DFT results

Q: What does r²SCAN give for η-N₂Ti₃?
A: The ΔEf is -1.7 eV atom⁻¹.

Q: What does MACE-MPA-0 (machine-learned potential) give for orthorhombic Ag₂Au₂PdPtY₂ (space group C222, #21) (remark: doubtful: it relaxed to a cell whose proportions differ from the given one's by over 8%)?
A: The ΔEf is -0.6 eV atom⁻¹.

Q: What does vdW-DF2 give for cubic AlBBe (space group F4̄3m, #216)?
A: The ΔEf is -0.1 eV atom⁻¹.

Q: What does GGA-PBEsol give for cubic In₄LaY (space group F4̄3m, #216)?
A: The ΔEf is -0.5 eV atom⁻¹.

Task: estimate the PET-OMat-S (machine-learned potential) result for tetragonal HgRuZr₂ (space group P4/mmm, #123).
Answer: ΔEf -0.4 eV atom⁻¹

Task: estimate the r2SCAN+rVV10 result for trigonal HInSiSr (space group P3m1, #156) (remark: doubtful: it includes the strain energy of another functional's geometry).
Answer: ΔEf -0.4 eV atom⁻¹

Task: estimate the PET-OMat-S (machine-learned potential) result for tetragonal Ag₅SbSn (space group P4/mmm, #123) (remark: doubtful: it relaxed to a cell whose proportions differ from the given one's by over 8%).
Answer: ΔEf 0.0 eV atom⁻¹

Task: estimate the r²SCAN result for cubic AlPdSb (space group F4̄3m, #216).
Answer: ΔEf -0.4 eV atom⁻¹